TASK predicts that an O-vacancy defect with H and F added, near the a-HfO2/a-InGaZn4O7 heterointerface (0.6 Å from interface 1 on the amorphous InGaZn4O7 side) (remark: one site in one model; one charge is only metastable; the glass itself may hold the carrier; the same calculation in HSE06 missed its lab check) has a (+2/0) charge transition level above the VBM of amorphous InGaZn4O7 of 2.32 eV.

r2SCAN+rVV10//rev-vdW-DF2 predicts that NH3 adsorbed on Ni(111) (remark: the same calculation in rev-vdW-DF2 missed its lab check on binding energies) has a harmonic-oscillator adsorption free energy at 10 Pa, 200 °C of 0.07 eV, a harmonic-oscillator adsorption free energy at 10 Pa, 300 °C of 0.28 eV and a harmonic-oscillator adsorption free energy at 10 Pa, 400 °C of 0.50 eV.

ωB97M-V/SMD//B3LYP-D4 gives aqueous Si–Si hydrolysis of the silicon model cluster SiH2(OH)–SiH3 (direct pathway with no adduct intermediate, in pure water, 3 extra water molecules treated explicitly) (remark: this method missed its lab check; in ωB97M-V/SMD it lies below a neighboring minimum, so is no barrier from that side) a Gibbs free energy of TS2 (2 H transfers) relative to the separated reactants at 25 °C of 76.2 kJ mol⁻¹.

LAK on r2SCAN geometries predicts that an In atom (bonded to 4 O and 1 H; to 5 O without the defect; 1.99 Å from the defect) at an O vacancy holding one H (charge +1; as H on metal; the missing O was bonded to 2 In and 1 Ga; nearest metals Ga at 1.9 Å, In at 2.1 Å, In at 2.5 Å, Ga at 3.3 Å and In at 3.7 Å) in amorphous InGaZnO4 of low density (4.75 g/cm³) (remark: such values missed their lab check, which had only other elements; a learned potential made the glass) has an indium-115 quadrupolar coupling C_Q of 288 MHz.

PBE0-D3(BJ) gives gaseous Ba(allyl)2 a permanent dipole moment of 1.50 D, an ε_HOMO of -5.05 eV, a calculated HOMO–LUMO gap of 3.96 eV, a ZPE of 355.2 kJ mol⁻¹, a standard molar entropy at 298 K of 416 J/(mol K) and a harmonic frequency of the strongest IR band of 1587 cm^-1.

r2SCAN on r2SCAN+rVV10 geometries predicts that an F atom (bonded to 2 Mo of the surface; F-surface Mo 2.09 to 2.12 Å; one of 2 alike) of reacted NF3 (split into N (on Mo) and 3 × F (on Mo)) on Mo(110) surface with a 1/2 ML (2×1) oxygen overlayer in threefold sites (adsorbed at an areal density of 0.89/nm²) (remark: other products may be lower) has a ground-state Bader charge of F of -0.68 e, a final-state partial charge on F from Bader analysis, including the charge of the core hole of -0.04 e and an adsorbate Bader electron gain in the core-hole state (overstates charge transfer) of 0.39.

optB88-vdW//rev-vdW-DF2 predicts that an adlayer of atomic N on Al-terminated D023-ZrAl3(110) (1.47 nm² cell) (remark: not checked against measurements; the surface itself rearranges; lies above a mixture of thinner and denser layers in rev-vdW-DF2) has an average formation energy per adsorbate with respect to N2 gas, 4.1 adsorbates/nm² of -1.41 eV and an average formation energy per adsorbate with respect to N2 gas, 6.1 adsorbates/nm² of -1.35 eV.

HSE06 (partly with r2SCAN force constants) + T-matrix and Boltzmann transport gives I_P in ZB InP (charge +2, defect conc. 1E20 cm-3, w/o free-carrier scattering) (remark: the same calculation in r2SCAN missed its lab check on dopants that give free carriers) a mean phonon-defect scattering rate at 0.5 THz (mass perturbation only) of 0.033 ns⁻¹, a mean phonon-defect scattering rate at 1 THz (mass perturbation only) of 0.83 ns⁻¹, a mean phonon-defect scattering rate at 1.5 THz (mass perturbation only) of 12 ns⁻¹, a mean phonon-defect scattering rate at 2 THz (mass perturbation only) of 21 ns⁻¹ and a mean phonon-defect scattering rate at 3 THz (mass perturbation only) of 8.3 ns⁻¹.

hybrid DFT (HSE06) gives a near-interface hydrogen interstitial in Al2O3/4H-SiC(0001) (4.8 Å into the 4H-SiC from interface 2, the C face, (000-1), of 4H-SiC against Al2O3, bonded to 1 C + 1 Si at charge +1, bonded to 3 Si at charge -1) (remark: one site in one model; a metastable level; this method missed its lab check) a (0/-1) charge transition level above the VBM of amorphous Al2O3 of 3.74 eV and a (0/-1) charge transition level below the CBM of amorphous Al2O3 of 1.70 eV.

DFT (r2SCAN) predicts that a Zn atom (bonded to 5 O at 1.95 to 2.46 Å) in amorphous InGaZnO_x (In/Ga/Zn molar ratio 2/1/2) (quenched sample no. 4, free of defects) (remark: such values missed their lab check; a learned potential made the glass) has a ⁶⁷Zn quadrupole coupling C_Q (eQV_zz/h) of -21.2 MHz and an EFG asymmetry parameter η of 0.36.

r2SCAN+rVV10//rev-vdW-DF2 predicts that cyclo[CH2CH2CH2CH2CH] adsorbed on Si-terminated ZrSi2(021) (axes c < a < b) (remark: the same calculation in rev-vdW-DF2 missed its lab check) has a formation energy (reference species: CH4(g), H2(g)) of 3.27 eV.

RPBE predicts that a single aluminum adatom on the aluminum/ruthenium-terminated (110) face of CsCl-structured RuAl (bulk-truncated surface) (remark: not checked against measurements; uses lower magnetic states in which it wasn't relaxed) has an effective formation energy for the stoichiometric composition of the bulk at 300 °C, relative to that bulk of 0.39 eV.

ωB97M-V//r2SCAN+rVV10 predicts that the etch reaction AlF3(s) + Hacac(g) → AlF2(acac)(g) + HF(g) of bulk solid AlF3 (R-3c) (remark: only r2SCAN+rVV10 has a lab check's verdict) has an overall reaction energy per removed atom of 2.04 eV.

ωB97M-V//PBE0-D3(BJ) gives the gas-phase reaction BiH2(OMe) → BiH3 + HCHO (remark: not checked against measurements) an enthalpy of reaction at 298 K of 78.7 kJ mol⁻¹, a Gibbs energy change on reaction at 298 K and 1 bar of 37 kJ mol⁻¹, a Gibbs energy change on reaction at 500 K and 1 bar of 8 kJ mol⁻¹ and a Gibbs energy change on reaction at 700 K and 1 bar of -20 kJ mol⁻¹.

transition-state theory on r2SCAN+rVV10 gives the reaction [C6H4N3]* + MoCl5 → Cl* + [C6H4N3]MoCl4 at a full inhibitor layer of benzotriazole (bound by benzotriazole + NH2* → C6H4N3* + NH3; 3.4 per nm²), less one molecule per cell, on amorphous Si3N4 with 4.3 NH2 and 4.3 NH per nm² (1.16 nm² cell, gas at 10 Pa) (remark: not checked against measurements; its edge-sharing tetrahedra may be unusually reactive; one patch of a glass that a learned potential made; the slab has a lower form; with estimated vibrations) a log10(net TOF / s⁻¹) at 250 °C, without competing reactions of -1.2, a log10(net TOF / s⁻¹) at 400 °C, without competing reactions of -1.4 and a log10(net TOF / s⁻¹) at 550 °C, without competing reactions of -1.5.

ωB97M-V//r2SCAN+rVV10 predicts that the reaction [C2H5O]* + Hf(OtBu)4 → OtBu* + [C2H5O]Hf(OtBu)3 (Hf(OtBu)4 = tetrakis(tert-butoxo)hafnium) at a full inhibitor layer of ethanol (bound by EtOH + OH* → C2H5O* + H2O; 5.9 per nm²) on amorphous HfO2 with 6.7 OH/nm² (1.19 nm² surface unit cell) (remark: not checked against measurements; from a constrained structure, not a true saddle; one patch of a glass that a learned potential made; the constraint may raise the top) has a transition-state energy referenced to the reactants at infinite separation of 1.62 eV.

RPBE gives a 4-atom Al cluster on bare cubic TaN(100), distorted (lowest form found, unreacted with the surface) (remark: the same calculation in r2SCAN+rVV10 missed its lab check; a larger cell may hold a lower, longer shape; a soft, vacancy-free slab, unlike the real crystal) an average adatom–adatom binding energy per atom of the cluster, isolated-adatom reference (positive = attractive) of 0.18 eV, an energy to remove one atom from the cluster as an isolated adatom of 0.21 eV, an energy per atom relative to the bulk metal of 0.35 eV, a per-atom atomization energy of the supported cluster, to free atoms and the bare surface of 2.81 eV and a fragmentation energy into adsorbed clusters of 2 and 2 atoms of 0.24 eV.

rev-vdW-DF2 predicts that the reaction Ti(N(CH3)2)2* + H* → Ti(N(CH3)2)* + HN(CH3)2* on Si/Ti-terminated Ti5Si3(0001) (remark: the program warned about an electronic state; the saddle is only one stage's, and another may be higher; DFT didn't follow the whole path) has a Ti–N distance in the transition state, breaking bond of 2.23 Å, a dTS(N-H), forming bond of 1.33 Å, a ν_imag of the transition state (magnitude, slab frozen) of 1173 cm^-1, a net atomic Bader charges summed over the adsorbate in the transition state of 0.12 e and a zero-point energy correction to the forward activation energy of 0.02 eV.

PBE0-D4//rev-vdW-DF2 gives gaseous GaC2H8N in the saturated vapor over solid Ga3(NMe2)3H6 (molecular solid crystallizing in P21/c, primitive cell containing 4 formula units) (remark: the same calculation in rev-vdW-DF2 missed its lab check on differences between like compounds; melting and decomposition are ignored; this method overstates metal-organics' vapor pressures, on average over tenfold) a mol. frac. at temp. where VP is 1 Torr of 2.3e-05.

ωB97M-V/SMD//B3LYP-D4 gives the aqueous cleavage of the Si-O bond of SiF3-OSi(CH3)3 (a cluster model of a silylated oxide or low-k film) by F⁻ (3 further explicit waters, etchant at 1 mol/L, associative path) (remark: this method missed its lab check) a free energy of intermediate 1 (adduct) at 25 °C with respect to the separated reactants of -15.5 kJ mol⁻¹, a G_rel(TS2) at 25 °C (Si–O bond making, isolated reactants = 0) of -0.5 kJ mol⁻¹, a ΔG(separated reactants → adduct Int2) at 25 °C of -7.1 kJ mol⁻¹, a free energy of the third transition state (3 hydrogen transfers) relative to the isolated reactants at 25 °C of 31.9 kJ mol⁻¹, a ΔG(separated reactants → adduct IM3) at 25 °C of 1.9 kJ mol⁻¹ and a free energy of the Si–O bond-breaking transition state TS4 relative to the isolated reactants at 25 °C of 10.0 kJ mol⁻¹.

DFT (r2SCAN) gives W2CoB2 (Immm) (r2SCAN structure, axes a < b < c) a specific Sharvin conductance, (111) plane of 0.730 ×10¹⁵ S/m².

PBE0-D3(BJ) predicts that the gas-phase reaction WF2Cl4 → WFCl4 + F has a W-F internuclear distance to the outgoing ligand in the undissociated reactant of 1.840 Å, a total Wiberg-Mayer bond index to the leaving ligand of 0.82, a reciprocal of the compliance constant of the bond that breaks of 468 N/m, a sum of Bader atomic charges over the leaving ligand in the reactant of -0.60 e and an unrelaxed electronic dissociation energy of 506 kJ mol⁻¹.

rev-vdW-DF2 gives Ru(cyclo[C(CHCH3)CHCHCHCH])(EtCp) adsorbed on Ru(10-11) (remark: this method missed its lab check) a formation energy E_f with respect to solid ruthenium and gaseous CH4 and H2 of 10.18 eV.

ωB97M-V//ωB97X-D3(BJ) predicts that the reaction Co(CO)(NO)(OH2)⁺(g) → Co(CO)(NO)(g) + H2O⁺(g) (remark: not checked against measurements; spin-contaminated) has a fragmentation energy at 0 K of 6.65 eV.